r2SCAN run on Sr5NbN5 in #57 finished: formation energy = -1.1 eV per atom
r2SCAN run on Cu3Zn2Si in P63/mmc finished: formation energy = 0.0 eV per atom
r2SCAN run on EuAg in #62 finished: formation energy = -0.3 eV per atom
r2SCAN run on MgCoIO6 in #149 finished: formation energy = -1.2 eV per atom
r2SCAN run on La2Pd2In in Cmmm finished: formation energy = -0.9 eV per atom
r2SCAN run on ZrPtAl in P-62m finished: formation energy = -1.1 eV per atom
r2SCAN run on Ta5Nb in #65 finished: formation energy = 0.0 eV per atom
r2SCAN run on Sc4Ni2Sn5 in #10 finished: formation energy = -0.5 eV per atom
r2SCAN run on HfAuAl in #187 finished: formation energy = -0.6 eV per atom
r2SCAN run on Hf2IrAu in P4/mmm finished: formation energy = -0.7 eV per atom
r2SCAN run on Sc4ZnC2Bi in #187 finished: formation energy = -0.6 eV per atom
r2SCAN run on Sc6Os7Al16 in Fm-3m finished: formation energy = -0.7 eV per atom
r2SCAN run on Sr2MnNi3As4 in #115 finished: formation energy = -0.7 eV per atom
r2SCAN+rVV10 run on BaAg2SiTe2S2 in #42 finished: formation energy = -0.8 eV per atom
r2SCAN run on CaGe(PO4)2 in #12 finished: formation energy = -2.5 eV per atom
r2SCAN+rVV10 run on GaBi2 in #191 finished: formation energy = 0.2 eV per atom